{"compound": "InGaZnO₄ (amorphous)", "system": "In atom (bonded to 6 O; 2.65 Å from the defect) at interstitial H (charge +1; as a hydroxyl; nearest metals In at 2.4 Å, In at 2.7 Å, Zn at 2.8 Å, Ga at 2.8 Å and In at 2.9 Å)", "method": "DFT (r2SCAN)", "remark": "not checked against measurements; a learned potential made the glass; without the cell's charged background, about 0.2 eV higher per unit of positive charge; with the core hole its sign may differ", "initial-state In 1s binding-energy shift (relative to its element's mean in the defect-free film) [eV]": -0.43, "initial-state In 1s binding-energy shift (relative to the same atom without the defect) [eV]": 0.13}